DFT results

Calculations on a (100)-oriented surface of Ge5Si in Imm2 (H-terminated 6.0 Å slab) with DFT-PBEsol yield a conduction band minimum below the vacuum level of 3.3 eV.

With DFT (LDA), we obtain for the (100) surface of KZnBi in P4/nmm (11.8 Å film) (remark: doubtful: it includes the strain energy of another functional's geometry) a γ_surf of 0.4 J/m².

Calculations on the (11-20) surface of MgCdS2 in P3m1 (4.1 Å film) with DFT-PBE yield a γ_surf of 0.4 J/m².

Calculations on a sheet of ZrSn3Se8 in P-3m1 (2 layers) with optB88-vdW yield a valence band maximum below the vacuum level of 6.4 eV.

Calculations on the (110) surface of SiCO4 in C2221 (9.0 Å film) with PBE+D3 yield a calculated band gap Eg of 4.7 eV.

With DFT-PBEsol, we obtain for a (0001) slab of Ni (nickel) (~12 Å thick) a lattice parameter a of 2.444 Å, a ⟨dNN⟩ of 2.435 Å and a distance between the outermost atomic planes of 9.985 Å.

Calculations on a (010)-oriented surface of HfZrS4 in P21/c (thickness t = 9.4 Å) with HSE06@PBE yield a conduction band minimum below the vacuum level of 5.1 eV.

With DFT-PBE, we obtain for the (100) surface of Cu3Al2 in C2/m (10.6 Å film) a mean density of states in a window of roughly ±0.2 eV centred on EF of 0.300 states/eV per atom.

Calculations on a (010)-oriented surface of β-gold monoselenide (thickness t = 3.7 Å) with DFT-PBE yield a WF of 3.7 eV.

With SevenNet-l3i5 (machine-learned potential), we obtain for Zr2TiN3 in P-3m1 an average volume per atom of 11 Å3/atom.

Calculations on ZnI2O6 in P3 with SevenNet-l3i5+D3(BJ) (machine-learned potential) yield a Hill-averaged shear modulus GH of 20.28 GPa, a Hill-averaged Young's modulus of 51.93 GPa, an elastic stiffness constant C11 of 87.42 GPa, an elastic stiffness constant C12 of 45.65 GPa, an elastic stiffness constant C13 of 23.64 GPa and an elastic stiffness constant C33 of 38.32 GPa.

With HSE06@PBE, we obtain for a (111)-oriented surface of Cs2SnI6 (cesium tin(IV) iodide) in Fm-3m (thickness t = 20.9 Å) a calculated band gap Eg of 1.1 eV.

With DFT-PBEsol, we obtain for PdNiGeSi in Pmm2 a lattice parameter a of 3.266 Å, a unit cell dimension b of 3.302 Å, a c lattice constant of 4.975 Å, a theoretical density of 8.227 g cm⁻³, a ⟨dNN⟩ of 2.441 Å and a minimum atomic pair distance r_min of 2.424 Å.

With revPBE, we obtain for In3AsSbP in Cmc21 (remark: doubtful: it includes the strain energy of another functional's geometry) a formation enthalpy of 0.0 eV/atom.

Calculations on the (110) surface of rock-salt NaCl in Fm-3m (9.9 Å film) with DFT-PBEsol yield a calculated Eg^dir of 4.309 eV. Experiment gives bulk NaCl (Fm-3m) a band gap of 8.9 eV.

Calculations on HfPtSi2 in Pmn21 with PET-OMat-S (machine-learned potential) yield an average volume per atom of 16 Å3/atom.